crystal	symmetry	theory	remark	electron effective mass [electron masses]
InSeS	C2/m	r2SCAN meta-GGA	doubtful	0.37